Calculated properties

Co2RuZnN (space group P4/mmm) was studied in r²SCAN, where its principal EFG component V_zz at the N site equals -0.70 ×10²¹ V/m², its quadrupole asymmetry parameter for nitrogen equals 0.00, its modulus of the nitrogen nuclear quadrupole coupling e²Qq/h equals 0.346 MHz and its highest pure quadrupole resonance frequency of nitrogen equals 0.260 MHz. TlCdAsBr6 (space group P312) was studied in r2SCAN+rVV10, where its principal EFG component V_zz at the Tl site equals -3.08 ×10²¹ V/m², its quadrupole asymmetry parameter for thallium equals 0.00, its principal EFG component V_zz at the Cd site equals 0.48 ×10²¹ V/m², its quadrupole asymmetry parameter for cadmium equals 0.00, its principal EFG component V_zz at the As site equals 0.194 ×10²¹ V/m² and its quadrupole asymmetry parameter for arsenic equals 0.00. Ag2CoCl4 (space group I-42m) was studied in r2SCAN+U+rVV10, where its principal EFG component V_zz at the Ag site equals 6.06 ×10²¹ V/m², its quadrupole asymmetry parameter for silver equals 0.00, its principal EFG component V_zz at the Co site equals 8.78 ×10²¹ V/m², its quadrupole asymmetry parameter for cobalt equals 0.00, its modulus of the cobalt nuclear quadrupole coupling e²Qq/h equals 89.2 MHz and its highest pure quadrupole resonance frequency of cobalt equals 19.1 MHz. Within r²SCAN, CoNiGa2 (space group P4/mmm) is found to have a principal EFG component V_zz at the Co site of 0.99 ×10²¹ V/m², a quadrupole asymmetry parameter for cobalt of 0.00, a modulus of the cobalt nuclear quadrupole coupling e²Qq/h of 10.0 MHz, a highest pure quadrupole resonance frequency of cobalt of 2.15 MHz, a principal EFG component V_zz at the Ni site of -0.40 ×10²¹ V/m² and a quadrupole asymmetry parameter for nickel of 0.00. CuNi2Ge4O12 (space group P-1) was studied in r2SCAN+U, where its principal EFG component V_zz at the Cu site equals -13.2 ×10²¹ V/m², its quadrupole asymmetry parameter for copper equals 0.08, its modulus of the copper nuclear quadrupole coupling e²Qq/h equals 70.3 MHz, its highest pure quadrupole resonance frequency of copper equals 35.2 MHz, its principal EFG component V_zz at the Ni site equals 0.94 ×10²¹ V/m² and its quadrupole asymmetry parameter for nickel equals 0.88. Ba3Cu2Ag4 (space group C2/m) was studied in r²SCAN, where its principal EFG component V_zz at the Cu site equals 4.51 ×10²¹ V/m², its quadrupole asymmetry parameter for copper equals 0.06, its modulus of the copper nuclear quadrupole coupling e²Qq/h equals 24.0 MHz and its highest pure quadrupole resonance frequency of copper equals 12.0 MHz. Within r2SCAN+U, Sr3LaMnCrO8 (space group Amm2) is found to have a principal EFG component V_zz at the La site of -11.9 ×10²¹ V/m², a quadrupole asymmetry parameter for lanthanum of 0.02, a modulus of the lanthanum nuclear quadrupole coupling e²Qq/h of 59.4 MHz, a highest pure quadrupole resonance frequency of lanthanum of 12.7 MHz, a principal EFG component V_zz at the Mn site of 0.70 ×10²¹ V/m² and a quadrupole asymmetry parameter for manganese of 0.38. LiAgSiF6 (space group P-31c) was studied in r²SCAN, where its principal EFG component V_zz at the Si site equals 0.157 ×10²¹ V/m², its quadrupole asymmetry parameter for silicon equals 0.00, its principal EFG component V_zz at the F site equals 11.8 ×10²¹ V/m² and its quadrupole asymmetry parameter for fluorine equals 0.25. TlBi3O4Br2 (space group Amm2) was studied in r²SCAN, where its principal EFG component V_zz at the Tl site equals -7.57 ×10²¹ V/m², its quadrupole asymmetry parameter for thallium equals 0.42, its principal EFG component V_zz at the O site equals -6.19 ×10²¹ V/m², its quadrupole asymmetry parameter for oxygen equals 0.16, its modulus of the oxygen nuclear quadrupole coupling e²Qq/h equals 3.83 MHz and its highest pure quadrupole resonance frequency of oxygen equals 1.14 MHz. Within r²SCAN, LaRuSn2 (space group Cmcm) is found to have a principal EFG component V_zz at the La site of 7.26 ×10²¹ V/m², a quadrupole asymmetry parameter for lanthanum of 0.20, a modulus of the lanthanum nuclear quadrupole coupling e²Qq/h of 36.1 MHz, a highest pure quadrupole resonance frequency of lanthanum of 7.71 MHz, a principal EFG component V_zz at the Ru site of -0.95 ×10²¹ V/m² and a quadrupole asymmetry parameter for ruthenium of 0.81. hexagonal TmMnO3 (space group P63cm) was studied in r2SCAN+U, where its principal EFG component V_zz at the Mn site equals 1.54 ×10²¹ V/m², its quadrupole asymmetry parameter for manganese equals 0.15, its modulus of the manganese nuclear quadrupole coupling e²Qq/h equals 12.3 MHz and its highest pure quadrupole resonance frequency of manganese equals 3.66 MHz. HfFeGe (space group I4/mmm) was studied in r²SCAN, where its principal EFG component V_zz at the Ge site equals 2.85 ×10²¹ V/m², its quadrupole asymmetry parameter for germanium equals 0.00, its modulus of the germanium nuclear quadrupole coupling e²Qq/h equals 13.5 MHz and its highest pure quadrupole resonance frequency of germanium equals 2.25 MHz. FrAgThS3 (space group Cmcm) was studied in r2SCAN+rVV10, where its principal EFG component V_zz at the Fr site equals 16.1 ×10²¹ V/m², its quadrupole asymmetry parameter for francium equals 0.14, its principal EFG component V_zz at the Ag site equals -3.82 ×10²¹ V/m², its quadrupole asymmetry parameter for silver equals 0.45, its principal EFG component V_zz at the Th site equals -16.1 ×10²¹ V/m² and its quadrupole asymmetry parameter for thorium equals 0.81. Within r²SCAN, LaCu2Ga (space group P63/mmc) is found to have a principal EFG component V_zz at the La site of -9.20 ×10²¹ V/m², a quadrupole asymmetry parameter for lanthanum of 0.00, a modulus of the lanthanum nuclear quadrupole coupling e²Qq/h of 45.8 MHz, a highest pure quadrupole resonance frequency of lanthanum of 9.82 MHz, a principal EFG component V_zz at the Cu site of 6.08 ×10²¹ V/m² and a quadrupole asymmetry parameter for copper of 0.00. Within r²SCAN, TlV2O4(IO3)3 (space group Ima2) is found to have a principal EFG component V_zz at the Tl site of 6.51 ×10²¹ V/m², a quadrupole asymmetry parameter for thallium of 0.38, a principal EFG component V_zz at the V site of 6.84 ×10²¹ V/m², a quadrupole asymmetry parameter for vanadium of 0.86, a modulus of the vanadium nuclear quadrupole coupling e²Qq/h of 8.60 MHz and a highest pure quadrupole resonance frequency of vanadium of 1.70 MHz. Within r2SCAN+rVV10, BaIrAuSb2 (space group P4/nmm) is found to have a principal EFG component V_zz at the Ba site of 1.24 ×10²¹ V/m², a quadrupole asymmetry parameter for barium of 0.00, a modulus of the barium nuclear quadrupole coupling e²Qq/h of 7.08 MHz and a highest pure quadrupole resonance frequency of barium of 3.54 MHz. Within r²SCAN, Mn4GaSnC2 (space group P-6m2) is found to have a principal EFG component V_zz at the Ga site of -10.1 ×10²¹ V/m², a quadrupole asymmetry parameter for gallium of 0.00, a modulus of the gallium nuclear quadrupole coupling e²Qq/h of 41.9 MHz, a highest pure quadrupole resonance frequency of gallium of 20.9 MHz, a principal EFG component V_zz at the Sn site of -15.1 ×10²¹ V/m² and a quadrupole asymmetry parameter for tin of 0.00. BaSrLaNbO6 (space group P222) was studied in r²SCAN, where its principal EFG component V_zz at the La site equals 1.14 ×10²¹ V/m², its quadrupole asymmetry parameter for lanthanum equals 0.81, its modulus of the lanthanum nuclear quadrupole coupling e²Qq/h equals 5.69 MHz, its highest pure quadrupole resonance frequency of lanthanum equals 1.13 MHz, its principal EFG component V_zz at the Nb site equals -0.69 ×10²¹ V/m² and its quadrupole asymmetry parameter for niobium equals 0.74. Within r²SCAN, Sr2RhPtGa4 (space group Amm2) is found to have a principal EFG component V_zz at the Rh site of 7.17 ×10²¹ V/m² and a quadrupole asymmetry parameter for rhodium of 0.09. ZrTiAu6 (space group C2/m) was studied in r²SCAN, where its principal EFG component V_zz at the Zr site equals 4.43 ×10²¹ V/m², its quadrupole asymmetry parameter for zirconium equals 0.19, its modulus of the zirconium nuclear quadrupole coupling e²Qq/h equals 18.9 MHz, its highest pure quadrupole resonance frequency of zirconium equals 5.62 MHz, its principal EFG component V_zz at the Ti site equals 3.86 ×10²¹ V/m² and its quadrupole asymmetry parameter for titanium equals 0.16. In3Sn2 (space group Immm) was studied in r²SCAN, where its principal EFG component V_zz at the Sn site equals 4.00 ×10²¹ V/m² and its quadrupole asymmetry parameter for tin equals 0.07. Within r²SCAN, LaPdAuSn (space group P63mc) is found to have a principal EFG component V_zz at the La site of -2.15 ×10²¹ V/m², a quadrupole asymmetry parameter for lanthanum of 0.00, a modulus of the lanthanum nuclear quadrupole coupling e²Qq/h of 10.7 MHz, a highest pure quadrupole resonance frequency of lanthanum of 2.30 MHz, a principal EFG component V_zz at the Pd site of 2.49 ×10²¹ V/m² and a quadrupole asymmetry parameter for palladium of 0.00. VP2O4Cl7 (space group P-1) was studied in r2SCAN+rVV10, where its principal EFG component V_zz at the V site equals -3.40 ×10²¹ V/m², its quadrupole asymmetry parameter for vanadium equals 0.20, its modulus of the vanadium nuclear quadrupole coupling e²Qq/h equals 4.28 MHz and its highest pure quadrupole resonance frequency of vanadium equals 0.914 MHz. Within r²SCAN, V6GaAl2 (space group P-1) is found to have a principal EFG component V_zz at the Ga site of -8.72 ×10²¹ V/m², a quadrupole asymmetry parameter for gallium of 0.27, a modulus of the gallium nuclear quadrupole coupling e²Qq/h of 36.1 MHz, a highest pure quadrupole resonance frequency of gallium of 18.2 MHz, a principal EFG component V_zz at the Al site of -1.76 ×10²¹ V/m² and a quadrupole asymmetry parameter for aluminum of 0.17. Co5Zn2SiB2 (space group P4/mbm) was studied in r²SCAN, where its principal EFG component V_zz at the B site equals 0.23 ×10²¹ V/m², its quadrupole asymmetry parameter for boron equals 0.92, its modulus of the boron nuclear quadrupole coupling e²Qq/h equals 0.228 MHz and its highest pure quadrupole resonance frequency of boron equals 0.129 MHz. Within r²SCAN, SrRuGa (space group P4/nmm) is found to have a principal EFG component V_zz at the Sr site of 0.26 ×10²¹ V/m², a quadrupole asymmetry parameter for strontium of 0.00, a modulus of the strontium nuclear quadrupole coupling e²Qq/h of 1.88 MHz, a highest pure quadrupole resonance frequency of strontium of 0.314 MHz, a principal EFG component V_zz at the Ru site of 8.71 ×10²¹ V/m² and a quadrupole asymmetry parameter for ruthenium of 0.00. Li2U4W4O25 (space group C2/c) was studied in r²SCAN, where its principal EFG component V_zz at the Li site equals -0.132 ×10²¹ V/m², its quadrupole asymmetry parameter for lithium equals 0.95, its modulus of the lithium nuclear quadrupole coupling e²Qq/h equals 0.127 MHz and its highest pure quadrupole resonance frequency of lithium equals 0.073 MHz. Within r²SCAN, Au4ZnGa (space group Cmc21) is found to have a principal EFG component V_zz at the Zn site of -2.35 ×10²¹ V/m², a quadrupole asymmetry parameter for zinc of 0.62, a modulus of the zinc nuclear quadrupole coupling e²Qq/h of 6.93 MHz, a highest pure quadrupole resonance frequency of zinc of 1.95 MHz, a principal EFG component V_zz at the Ga site of 7.18 ×10²¹ V/m² and a quadrupole asymmetry parameter for gallium of 0.93. Within r²SCAN, LaHf2CuP4 (space group Cmcm) is found to have a principal EFG component V_zz at the La site of 9.21 ×10²¹ V/m², a quadrupole asymmetry parameter for lanthanum of 0.80, a modulus of the lanthanum nuclear quadrupole coupling e²Qq/h of 45.9 MHz, a highest pure quadrupole resonance frequency of lanthanum of 9.15 MHz, a principal EFG component V_zz at the Hf site of -1.58 ×10²¹ V/m² and a quadrupole asymmetry parameter for hafnium of 0.53. Zn2MoO4(TeO3) (space group P21) was studied in r²SCAN, where its principal EFG component V_zz at the Mo site equals 3.74 ×10²¹ V/m², its quadrupole asymmetry parameter for molybdenum equals 0.97, its modulus of the molybdenum nuclear quadrupole coupling e²Qq/h equals 1.99 MHz, its highest pure quadrupole resonance frequency of molybdenum equals 0.529 MHz, its principal EFG component V_zz at the Te site equals -47.5 ×10²¹ V/m² and its quadrupole asymmetry parameter for tellurium equals 0.10. Within r2SCAN+rVV10, TlTbS2 (space group R-3m) is found to have a principal EFG component V_zz at the Tl site of -7.42 ×10²¹ V/m², a quadrupole asymmetry parameter for thallium of 0.00, a principal EFG component V_zz at the S site of 1.11 ×10²¹ V/m², a quadrupole asymmetry parameter for sulfur of 0.00, a modulus of the sulfur nuclear quadrupole coupling e²Qq/h of 1.87 MHz and a highest pure quadrupole resonance frequency of sulfur of 0.935 MHz. Within r²SCAN, La8Zn2Si (space group C2/m) is found to have a principal EFG component V_zz at the Zn site of -2.30 ×10²¹ V/m², a quadrupole asymmetry parameter for zinc of 0.69, a modulus of the zinc nuclear quadrupole coupling e²Qq/h of 6.77 MHz, a highest pure quadrupole resonance frequency of zinc of 1.88 MHz, a principal EFG component V_zz at the Si site of 2.48 ×10²¹ V/m² and a quadrupole asymmetry parameter for silicon of 0.51.